Simulation summary

(103) orthorhombic IrSnCuS4 surface [Imma], top layer 2 S, then Cu, SnIr2 and 2 S, from the bulk band edges by r²SCAN → electron affinity 4.27 eV